First-principles data

DFT (PBEsol) run on monoclinic S4 Se1 Te1 Zn6 [Cm, no. 8] finished: ΔHf = -0.71 eV per atom
DFT (PBEsol) run on tetragonal ordered Sn₀.₂₅Si₀.₂₅Ge₀.₅ [P4̄m2, no. 115] finished: ΔHf = 0.07 eV per atom
DFT (r2SCAN) run on orthorhombic C2 Nb2 Ta1 [Immm, no. 71] finished: ΔHf = -0.69 eV per atom
DFT (PBEsol) run on orthorhombic K1 Na2 S2 Sb1 Se2 [Fmm2, no. 42] finished: ΔHf = -0.80 eV per atom
r²SCAN+D3(BJ) run on monoclinic H2 Se1 Te3 Y2 [Pm, no. 6] finished: ΔHf = -1.06 eV per atom
r²SCAN-L run on monoclinic ordered Sr₀.₅Ca₀.₅PbTe₀.₅SeS₀.₅ [Pm, no. 6] finished: ΔHf = -1.38 eV per atom
hybrid DFT (HSE06) run on tetragonal P2 Pd2 Sr1 [I4/mmm, no. 139] (remark: doubtful: it includes the strain energy of another functional's geometry) finished: ΔHf = -0.96 eV per atom
PBEsol+D4 run on Ga3BN4 [P-43m] finished: ΔHf = -0.67 eV per atom
RPA@r²SCAN run on rhombohedral Cs1 S2 Sb1 [R3m, no. 160] (remark: doubtful: it includes the strain energy of another functional's geometry) finished: ΔHf = -0.80 eV per atom
MS-B86bl run on trigonal Mo2 O8 Zr1 [P3̄m1, no. 164] (remark: doubtful: it includes the strain energy of another functional's geometry) finished: ΔHf = -2.27 eV per atom
hybrid DFT (HSE06) run on rhombohedral N2 Sr1 Ti1 [R3̄m, no. 166] (remark: doubtful: it includes the strain energy of another functional's geometry) finished: ΔHf = -1.18 eV per atom
PET-OMat-S (machine-learned potential) run on Hg2Zn3CdSe6 [P1] finished: ΔHf = -0.51 eV per atom
AM05 run on trigonal Ba1 Bi1 O6 V1 [P312, no. 149] finished: ΔHf = -1.90 eV per atom
DFT (PBEsol) run on orthorhombic Al1 Mo2 Rh1 [Pmmm, no. 47] finished: ΔHf = -0.24 eV per atom
DFT-LDA run on monoclinic Cs2 I4 In1 Na1 [P2/m, no. 10] (remark: doubtful: it includes the strain energy of another functional's geometry) finished: ΔHf = -1.39 eV per atom
AM05 run on triclinic Ba1 Cu2 Ge1 S3 Se1 [P1, no. 1] (remark: doubtful: it includes the strain energy of another functional's geometry) finished: ΔHf = -0.72 eV per atom